Calculated properties

## gaseous CF3C(OH)CC(O)CF3
ωB97M-V//ωB97X-D3(BJ) results
remark: not checked against measurements
adiabatic ionization energy (the cation is rearranged): 9.38 eV

## gaseous GeClI, name: chloroiodogermylene
ωB97M-V//ωB97X-D3(BJ) results
remark: not checked against measurements
adiabatic ionization energy: 9.43 eV
adiabatic electron affinity: 1.69 eV

## gaseous AsMe2, name: dimethylarsenic
ωB97M-V//ωB97X-D3(BJ) results
adiabatic ionization energy: 7.77 eV

## gaseous Si(GeH3)F3, name: trifluoro(germyl)silane
CCSD(T)//ωB97X-D3(BJ) results
remark: not checked against measurements
adiabatic ionization energy: 10.45 eV
adiabatic electron affinity: -0.02 eV
anion vertical detachment energy: 1.64 eV

## gaseous Mn(CO)4, name: tetracarbonylmanganese
PBE0-D3(BJ)//ωB97X-D3(BJ) results
remark: a ground state's spin is unsure
adiabatic ionization energy: 7.07 eV

## gaseous GeCl(NMe3), name: chloro(trimethylamine)germanium
ωB97M-V//ωB97X-D3(BJ) results
remark: not checked against measurements
adiabatic ionization energy: 5.93 eV

## gaseous CF3SH, name: trifluoromethanethiol
r²SCAN-D4//ωB97X-D3(BJ) results
adiabatic ionization energy: 10.42 eV

## gaseous ZrClBr3, name: tribromochlorozirconium
PBE0-D3(BJ)//ωB97X-D3(BJ) results
remark: not checked against measurements
adiabatic ionization energy: 10.26 eV
vertical electron affinity: 1.30 eV
adiabatic electron affinity: 1.73 eV
anion vertical detachment energy: 2.20 eV

## gaseous AlHBr, name: bromohydridoaluminium
B2GP-PLYP-D3(BJ)//ωB97X-D3(BJ) results
adiabatic ionization energy: 7.28 eV

## gaseous RuI2, name: ruthenium diiodide
ωB97M-V//ωB97X-D3(BJ) results
remark: not checked against measurements; a ground state's spin is unsure
adiabatic ionization energy: 9.08 eV

## gaseous Co(CO)(PH3), name: carbonyl(phosphine)cobalt
ωB97M-V//ωB97X-D3(BJ) results
remark: not checked against measurements
adiabatic ionization energy: 5.89 eV

## gaseous InCl2(NEt2), name: dichloro(diethylamido)indium
B2GP-PLYP-D3(BJ)//ωB97X-D3(BJ) results
remark: not checked against measurements; the ion is at best metastable
adiabatic ionization energy: 7.79 eV

## gaseous AsCl2(NEt2), name: dichloro(diethylamino)arsine
B2GP-PLYP-D3(BJ)//ωB97X-D3(BJ) results
remark: not checked against measurements; the ion is at best metastable
adiabatic ionization energy: 8.22 eV

## gaseous CHF2CF2CF2
ωB97M-V//ωB97X-D3(BJ) results
remark: not checked against measurements
adiabatic ionization energy: 8.77 eV

## gaseous EtPO3H2, name: ethylphosphonic acid
PBE0-D3(BJ)//ωB97X-D3(BJ) results
remark: not checked against measurements
adiabatic ionization energy: 9.89 eV

## gaseous CoCl(NH3), name: amminechlorocobalt
ωB97M-V//ωB97X-D3(BJ) results
remark: not checked against measurements
adiabatic ionization energy: 7.44 eV

## gaseous (CH3)2SiNSi(CH3)3
ωB97M-V//ωB97X-D3(BJ) results
remark: not checked against measurements
adiabatic ionization energy: 7.75 eV

## gaseous GeH2Br2, name: dibromogermane
PBE0-D3(BJ)//ωB97X-D3(BJ) results
remark: not checked against measurements
adiabatic ionization energy: 9.94 eV
adiabatic electron affinity: 1.31 eV
anion vertical detachment energy: 2.95 eV

## gaseous BFI, name: fluoroiodoboron
PBE0-D3(BJ)//ωB97X-D3(BJ) results
adiabatic ionization energy: 7.52 eV

## gaseous ReBr5, name: rhenium pentabromide
B2GP-PLYP-D3(BJ)//ωB97X-D3(BJ) results
remark: not checked against measurements
adiabatic ionization energy: 8.59 eV
vertical electron affinity: 3.11 eV
adiabatic electron affinity: 3.64 eV
anion vertical detachment energy: 4.01 eV

## gaseous GeCl3(OtBu), name: (tert-butoxy)trichlorogermane
ωB97M-V//ωB97X-D3(BJ) results
remark: not checked against measurements; the ion is at best metastable
adiabatic ionization energy: 9.67 eV

## gaseous GaCl3(C2H4), name: trichloro(ethylene)gallium
PBE0-D3(BJ)//ωB97X-D3(BJ) results
remark: not checked against measurements; DFT may falsely share the charge between the ion's pieces
adiabatic ionization energy (the cation is in loosely held pieces): 9.76 eV

## gaseous CF, name: carbon monofluoride
B2GP-PLYP-D3(BJ)//ωB97X-D3(BJ) results
adiabatic ionization energy: 9.23 eV
adiabatic electron affinity: 0.45 eV

## gaseous CF3O, name: trifluoromethoxy radical
PBE0-D3(BJ)//ωB97X-D3(BJ) results
remark: not checked against measurements; DFT may falsely share the charge between the ion's pieces
adiabatic ionization energy (the cation is much stretched): 12.75 eV